DFT results

Formula; System; Theory; Remark; Free-surface segregation energy from a substitutional site in bulk Rh (negative if bound) (solute left where the cleavage finds it) [eV]
fcc Rh Σ3(112)[11̄0] symmetrical tilt grain boundary with Cl solute; A = 0.71 nm² per solute; r²SCAN; not checked against measurements; -3.75